{"compound": "ilmenite cadmium metastannate", "system": "+2.4% biaxial strain in the (10-10) plane", "method": "RS-DDH", "calculated smallest direct gap [eV]": 3.168, "experiment": "unstrained CdSnO3 (ilmenite, R-3): band gap 3.07 eV"}
{"compound": "tetragonal SnAg2BeO4", "space_group": "#82", "system": "on the lattice of BeAg2GeO4", "method": "DFT-HSE06", "calculated smallest direct gap [eV]": 1.637}
{"compound": "In2GaAlP4", "space_group": "P-4m2", "method": "r²SCAN0", "calculated smallest direct gap [eV]": 3.026}
{"compound": "In4AlSb5", "space_group": "I-4m2", "system": "+1.5% shear strain between [110] and [001]", "method": "DFT-HSE06", "calculated smallest direct gap [eV]": 0.568}